Simulation summary

BaMg2Cu2 (I4/mmm); WC; electronic density of states near the Fermi level (within about 0.2 eV): 0.552 states/eV per atom
LaZn2GaGe (Imm2); rSCAN (remark: doubtful: it includes the strain energy of another functional's geometry); formation energy: -0.5 eV/atom